An ordered monolayer of the carboxylic acid C7H5F9O2 (R-COOH → RCOO* + H*, R = 1H,1H,2H,2H-perfluorohexyl, H* on a surface anion) on bare monoclinic HfO2(001) (1.9 molecules per nm², 1 per cell) was studied in rev-vdW-DF2 (remark: this kind of calculation missed its lab check; includes a rearrangement of the surface), where its z_max(molecules) − z_max(uncoated surface), excluding H atoms equals 5.4 angstrom.

a Pca2_1 Hf0.5Zr0.5O2 (011) slab in vacuum (8 cation layers) (polar axis c, Hf and Zr in alternate planes, with 1 × (F⁻ added on the positive face and O replaced by F on the negative face) per 37 Å² cell) was studied in LDA on r2SCAN+rVV10 geometries (remark: not checked against measurements; the bare film is only metastable), where its reaction energy per pair of surface charges added to the bare film, consuming HF and releasing H2O (negative = favorable) equals -3.757 eV.

Within LC-ωPBE-D3(BJ)/SMD//B3LYP-D4, the oxidation of the Si–Si bond in the silicon cluster model SiF3-SiH3 by HO2⁻ in aqueous solution (3 further explicit waters, etchant at 1 mol/L, multistep oxidation) (remark: this method missed its lab check) is found to have a ΔG‡(TS1) relative to separated reactants (Si–O formation + 2 H transfers, 25 °C) of 35.2 kJ mol⁻¹, a free-energy difference at 25 °C (first intermediate, an adduct, minus separated reactants) of -63.7 kJ mol⁻¹, a G(TS2) − G(separated reactants) at 25 °C (TS2: Si–O formation + 3 H transfers) of 1.0 kJ mol⁻¹, a relative Gibbs energy of the adduct INT2 (25 °C, separated reactants as zero) of -28.8 kJ mol⁻¹ and a free energy of adduct intermediate IM3 with respect to the isolated reactants at 25 °C of -52.3 kJ mol⁻¹.

Within DFT (r2SCAN), Mn substituting for Co at the Σ9 (221)[1-10] symmetric tilt grain boundary in fluorite CoSi2 (substituting on the most open Co site, one solute atom per 1.27 nm²) (remark: not checked against measurements; a lower, rearranged form isn't counted) is found to have an impurity segregation energy with respect to a substitutional lattice site in bulk CoSi2 (negative if bound) of -0.58 eV.

Within hybrid DFT (HSE06), Hf on Al's site next to Zr on Al's site in wurtzite AlN (P63mc) (charge +1, spin 1/2, about C1 symmetry) is found to have a sum of Al atomic spin populations of 0.13 electrons, a sum of Hf atomic spin populations of 0.26 electrons, a sum of N atomic spin populations of 0.29 electrons and a sum of Zr atomic spin populations of 0.32 electrons.

Within hybrid DFT (HSE06), a vanadium dopant on a Si site in orthorhombic disilicon dinitride oxide (Cmc21, no. 36) (charge 0, spin 1/2, about C1 symmetry, nucleus: Si with 1 O at 1.62 Å and 3 N at 1.72 Å, 3.03 Å from the atom with the most spin, mean of 2 alike) is found to have a spin-up minus spin-down electron count in the atom's Voronoi cell of 0.007 electrons, a PAW-sphere s spin population of the atom of 0.003 electrons, a p-projected spin magnetization within the atom's PAW sphere of 0.004 electrons and an integrated d spin density inside the atomic PAW sphere of 0.001 electrons.

A Ga atom (with a share of the trapped electrons; neighbours O at 1.89, 1.89 and 1.92 Å; nearest metal Ga at 2.51 Å; 1.46 Å from the defect) at an O vacancy (charge 0; the missing O was bonded to 2 Ga and 1 Zn; nearest metals Ga at 1.5 Å, Ga at 1.6 Å, Zn at 3.3 Å, Ga at 3.3 Å and Ga at 3.5 Å) in amorphous ternary oxide containing gallium and zinc in a mole ratio of 2 to 1 was studied in HSE06 ΔSCF on r2SCAN geometries (remark: not checked against measurements; a learned potential made the glass), where its Ga 2p XPS binding energy shift vs. the mean over Ga atoms in the defect-free film equals -0.73 eV.

Within DFT (PBEsol), an interstitial N atom in rutile stannic oxide (in the lowest form on its migration path) (remark: not checked against measurements) is found to have a relaxation volume for q = +3, EF at the VBM of 10.2 Å³ and a relaxation volume (charge state +3, electron reservoir at the CBM) of 36.0 Å³.

Within rev-vdW-DF2, the reaction Ni(acac)2(g) + Si2H6(g) → Ni(s) + 2 SiH3OC(CH3)(CHC(CH3)(O))(g) (acac: acetylacetonate) (remark: this method missed its lab check, putting depositions too far uphill) is found to have an electronic energy of reaction of -0.96 eV, a ΔG at 200 °C with each gas at 1 bar of -1.02 eV, a ΔG at 300 °C with each gas at 1 bar of -1.04 eV and a ΔG at 400 °C with each gas at 1 bar of -1.05 eV.

substitutional As at the Ti site 0.2 Å below the Si/Ti-terminated Ti5Si3(0001) surface was studied in r2SCAN+rVV10 on rescaled rev-vdW-DF2 geometries (remark: the same calculation in rev-vdW-DF2 missed its lab check on pure metals; the slab may have a lower magnetic state; a whole plane shifted sideways, so it may depend on the slab's size), where its ΔE for host + AsH3(g) → host with As in place of one Ti + 3/2 H2(g) + Ti(s) equals -0.54 eV and its segregation energy relative to the equivalent site 5.1 Å below the surface (negative if this site is favored) equals -1.83 eV.

A Zn atom (bonded to 4 O; to 5 O without the defect; 3.16 Å from the defect) at an O vacancy holding one H (charge -1; as H on metal; the missing O was bonded to 4 In; nearest metals In at 2.0 Å, In at 2.2 Å, In at 2.3 Å, In at 2.4 Å and Zn at 3.3 Å) in amorphous ternary oxide containing indium and zinc in a mole ratio of 5 to 1 was studied in LAK on r2SCAN geometries (remark: such values missed their lab check; a learned potential made the glass; it may ionize in a larger cell; metals trap two of the electrons, and in HSE06 such forms are almost never as stable as charge +1), where its C_Q (e²qQ/h) of ⁶⁷Zn equals 43.1 MHz.

GaMe3 adsorbed on GaN(0001), with H on three in four of the top Ga atoms (coverage 0.95 per nm², intact) was studied in r2SCAN+rVV10 (remark: the slab has an unscreened polarization field; at best metastable, as a reacted form is lower in r2SCAN+rVV10; a bond of the surface opens), where its Bader net charge on the adsorbed molecule or its fragments equals 0.09 e and its adsorption-induced vacuum level shift equals -0.99 eV.